First-principles data

Within HSE06 on r2SCAN geometries, a Ga atom (bonded to 4 O; 2.74 Å from the defect) at an O vacancy holding one H (charge +1; as H on metal; the missing O was bonded to 2 In and 2 Zn; nearest metals Zn at 1.8 Å, Zn at 1.8 Å, In at 2.6 Å, In at 2.7 Å and Ga at 2.8 Å) in amorphous InGaZnO4 cooled from the melt at 270 K/ps (remark: such values missed their lab check; a learned potential made the glass) is found to have a quadrupole coupling C_Q of ⁷¹Ga of -12.3 MHz.
The reaction RuO4 → RuO4* (with its Ru=O added across a bond of the surface's Si, which opens) on dried amorphous SiO2 with 1.4 × 10¹⁴ free OH/cm² and strained, exposed surface Si (1.45 nm² cell) was studied in r2SCAN+rVV10 (remark: one patch of a glass that a learned potential made; the slab has a lower form), where its length of the new Ru-O bond in the product equals 2.00 Å and its length of the new O-Si bond in the product equals 1.64 Å.